| Compound | Space group | Theory | Remark | Result |
|---|---|---|---|---|
| alpha-CoV2O6 | C2/m | r2SCAN+U+rVV10 | - | theoretical minimum direct energy gap 2.30 eV |
| pyrochlore Ca2Ta2O7(111) surface | - | DFT-r2SCAN | may be polar | γ_surf 2.23 J/m² |
| Ca2NiSi3 | Fmmm | DFT-r2SCAN | - | magnetic moment 0.00 μB/atom |
| Bi6Zn2Te4Se2S5 | P-3m1 | r2SCAN+rVV10 | - | E_form -0.44 eV per atom |
| Ni16Ag3Cd3As7 | R3m | DFT-r2SCAN | - | E_form -0.16 eV per atom |
| Co5Ge2Sb | I4/mcm | DFT-r2SCAN | - | mean atomic volume 13.0 A^3/atom |
| LiSb3O8 | P21/c | DFT-HSE06 | - | theoretical minimum direct energy gap 3.04 eV; theoretical energy gap including spin-orbit interaction 3.05 eV |
| La2MgTe3Se | Pnma | DFT-HSE06 | - | E_form -1.67 eV per atom |